Within r2SCAN, KGaBr3 (C2/m, monoclinic) is found to have a theoretical band gap E_g of 3.54 eV.